When a Ga atom (bonded to 4 O; 3.48 Å from the defect) at interstitial H (charge -1; as a hydroxyl; nearest metals Zn at 2.4 Å, In at 2.6 Å, In at 2.6 Å, In at 2.9 Å and Zn at 3.2 Å) in a-InGaZnO₄ (low density, 4.75 g/cc) is calculated with LAK on r²SCAN geometries (remark: such values missed their lab check; a learned potential made the glass; it may ionize in a larger cell; metals trap two of the electrons, and in HSE06 such forms are almost never as stable as charge +1), the C_Q (e²qQ/h) of ⁷¹Ga is 7.5 MHz.